orthorhombic HfTiNbN<sub>3</sub> in Imm2, neutral Hf-site vacancy (V<sub>Hf</sub>), 30-atom simulation cell | DFT-r2SCAN | density of states within about 0.4 eV of the Fermi energy 0.344 states/eV per atom
orthorhombic Hf<sub>2</sub>Zr<sub>2</sub>Ni<sub>7</sub>Ge<sub>6</sub> in Fmmm | DFT-PBE | Zr–neighbour distance averaged over the 12 closest atoms 2.843 Å
monoclinic CdZn<sub>5</sub>Se<sub>5</sub>Te in Cm, neutral Zn-site vacancy (V<sub>Zn</sub>) (site 3 of 5), 36-atom supercell, elemental reference states | DFT-r2SCAN | defect formation enthalpy ΔH<sub>f</sub> 3.50 eV
monoclinic ordered W<sub>0.5</sub>Mo<sub>0.5</sub>Si<sub>2</sub> in C2/m | DFT-PBE (remark: without LO-TO splitting) | top zone-centre optical mode 426 cm⁻¹